Calculated properties

L21-AlNi2Ti by PBEsol+DMFT → maximum dynamically screened moment of a d shell in the paramagnetic state 0.115 μ_B, largest instantaneous d-shell magnetic moment 1.605 μ_B, QP mass enhancement 1.288
AgCoTe4 (#10), at 1.5 GPa by PBEsol+DMFT → maximum dynamically screened moment of a d shell in the paramagnetic state 0.105 μ_B, largest instantaneous d-shell magnetic moment 1.345 μ_B, QP mass enhancement 1.108
AuNi (#129), at 6 GPa by PBEsol+DMFT → maximum dynamically screened moment of a d shell in the paramagnetic state 0.370 μ_B, largest instantaneous d-shell magnetic moment 1.024 μ_B, QP mass enhancement 2.509
TiAg3 (P63/mmc), -1% biaxial strain in the (0001) plane by PBEsol+DMFT → maximum dynamically screened moment of a d shell in the paramagnetic state 0.874 μ_B, largest instantaneous d-shell magnetic moment 1.852 μ_B, QP mass enhancement 1.679
C6HfTa2V3 (#123) by PBEsol+DMFT → maximum dynamically screened moment of a d shell in the paramagnetic state 0.250 μ_B, largest instantaneous d-shell magnetic moment 1.790 μ_B, QP mass enhancement 1.210
Nb2Ni4Al3Ge3 (I4/mmm) by PBEsol+DMFT → maximum dynamically screened moment of a d shell in the paramagnetic state 0.079 μ_B, largest instantaneous d-shell magnetic moment 1.692 μ_B, QP mass enhancement 1.103
CoGa2Ni (#123) by PBEsol+DMFT → maximum dynamically screened moment of a d shell in the paramagnetic state 0.385 μ_B, largest instantaneous d-shell magnetic moment 1.403 μ_B, QP mass enhancement 1.556
N2Ti3 (#167) by PBEsol+DMFT → maximum dynamically screened moment of a d shell in the paramagnetic state 0.073 μ_B, largest instantaneous d-shell magnetic moment 1.520 μ_B, QP mass enhancement 1.171
InPtTi2 (#123) by PBEsol+DMFT → maximum dynamically screened moment of a d shell in the paramagnetic state 0.348 μ_B, largest instantaneous d-shell magnetic moment 1.669 μ_B, QP mass enhancement 1.352
CrLaSi2 (#63) by PBEsol+DMFT (remark: not the ground state) → maximum dynamically screened moment of a d shell in the paramagnetic state 3.158 μ_B, largest instantaneous d-shell magnetic moment 3.504 μ_B
SnTi2Zn2 (#65) by PBEsol+DMFT → maximum dynamically screened moment of a d shell in the paramagnetic state 0.279 μ_B, largest instantaneous d-shell magnetic moment 1.733 μ_B, QP mass enhancement 1.285
L21 AlCo2Ta by PBEsol+DMFT → maximum dynamically screened moment of a d shell in the paramagnetic state 0.490 μ_B, largest instantaneous d-shell magnetic moment 1.456 μ_B, QP mass enhancement 1.885
Co3Mn4Ni (#229) by PBEsol+DMFT → maximum dynamically screened moment of a d shell in the paramagnetic state 3.364 μ_B, largest instantaneous d-shell magnetic moment 3.561 μ_B
CoHfMoTi (#99) by PBEsol+DMFT → maximum dynamically screened moment of a d shell in the paramagnetic state 0.299 μ_B, largest instantaneous d-shell magnetic moment 1.758 μ_B, QP mass enhancement 1.321
MAX-phase CGaMo2 by PBEsol+DMFT → maximum dynamically screened moment of a d shell in the paramagnetic state 0.083 μ_B, largest instantaneous d-shell magnetic moment 1.747 μ_B, QP mass enhancement 1.098
L10 FePt (#123) by PBEsol+DMFT → maximum dynamically screened moment of a d shell in the paramagnetic state 2.676 μ_B, largest instantaneous d-shell magnetic moment 2.876 μ_B
BiNi4P3Te4 (#156) by PBEsol+DMFT → maximum dynamically screened moment of a d shell in the paramagnetic state 0.062 μ_B, largest instantaneous d-shell magnetic moment 1.006 μ_B, QP mass enhancement 1.090
AlMnTe (#216) by PBEsol+DMFT (remark: not the ground state) → maximum dynamically screened moment of a d shell in the paramagnetic state 3.599 μ_B, largest instantaneous d-shell magnetic moment 3.700 μ_B
HfNb2O8Sr (#164) by PBEsol+DMFT → maximum dynamically screened moment of a d shell in the paramagnetic state 0.000 μ_B, largest instantaneous d-shell magnetic moment 1.399 μ_B
NiPtW (#107) by PBEsol+DMFT → maximum dynamically screened moment of a d shell in the paramagnetic state 0.111 μ_B, largest instantaneous d-shell magnetic moment 1.042 μ_B, QP mass enhancement 1.204
B20-type GeRh by PBEsol+DMFT → maximum dynamically screened moment of a d shell in the paramagnetic state 0.017 μ_B, largest instantaneous d-shell magnetic moment 1.177 μ_B, QP mass enhancement 1.092
AgInTi6 (#200) by PBEsol+DMFT → maximum dynamically screened moment of a d shell in the paramagnetic state 0.227 μ_B, largest instantaneous d-shell magnetic moment 1.688 μ_B, QP mass enhancement 1.261
CaCo2La2 (#10) by PBEsol+DMFT → maximum dynamically screened moment of a d shell in the paramagnetic state 0.370 μ_B, largest instantaneous d-shell magnetic moment 1.491 μ_B, QP mass enhancement 1.385
VZnZr2 (#123) by PBEsol+DMFT → maximum dynamically screened moment of a d shell in the paramagnetic state 1.601 μ_B, largest instantaneous d-shell magnetic moment 2.378 μ_B, QP mass enhancement 2.436